Calculated properties

At the TASK level, interstitial Si near the interface of SiO2 on Si3N4 (0.5 Å into the amorphous SiO2 from interface 1, bonded to 1 N + 3 O at charge +2, bonded to 1 O + 1 Si at charge -1) (remark: one site in one model; shallow levels aren't counted; includes a wider rearrangement of the stack; probably a metastable form; the defect moves or rebonds away from this site) shows a stable charge with the Fermi level at the VBM of amorphous Si3N4 of 2 e.